At the LDA + Landauer transport level, Co substituting for Ru at the Σ3 (111)[1-10] symmetric tilt grain boundary in CsCl-type RuAl (3.24 solute atoms per nm²) (remark: the same calculation in r2SCAN missed its lab check on pure metals' clean boundaries; the functionals differ widely on the added resistance; what a magnetic solute adds depends strongly on the functional; the functionals differ on the solute's moment; may not be converged; its magnetic state is unsure) shows a spin-up RA product of 2.38 fΩ m² and a specific resistance for spin-down electrons of 2.38 fΩ m².